{"compound": "Mg2CoAl3", "space_group": "P63/mmc", "method": "r2SCAN+rVV10", "N(E) within ~0.4 eV of EF [states/eV per atom]": 0.484}
{"compound": "Mg2Y3In", "space_group": "P-3m1", "method": "DFT (r2SCAN)", "N(E) within ~0.4 eV of EF [states/eV per atom]": 0.770}
{"compound": "Y2ZrInC", "space_group": "P4/mmm", "system": "substitutional cadmium on the indium site, 1-in-6 replacement", "method": "MVS", "N(E) within ~0.4 eV of EF [states/eV per atom]": 0.399}
{"compound": "LaIrAl2", "space_group": "R3m", "system": "substitutional indium on the aluminum site (site 2 of 2), 1-in-16 replacement", "method": "MGGAC", "N(E) within ~0.4 eV of EF [states/eV per atom]": 0.636}
{"compound": "Rh2AgSe4", "space_group": "I4_1/amd", "method": "r2SCAN+SOC", "N(E) within ~0.4 eV of EF [states/eV per atom]": 0.475}
{"compound": "PtTa2S6", "space_group": "C2/m", "method": "HSE06+D3(BJ)", "N(E) within ~0.4 eV of EF [states/eV per atom]": 0.060}
{"compound": "Ba7YAu2Ga2", "space_group": "Imma", "system": "distant pair", "method": "DFT (r2SCAN)", "N(E) within ~0.4 eV of EF [states/eV per atom]": 0.902}
{"compound": "TaNbMo5P7", "space_group": "P3m1", "method": "DFT (r2SCAN)", "N(E) within ~0.4 eV of EF [states/eV per atom]": 0.414}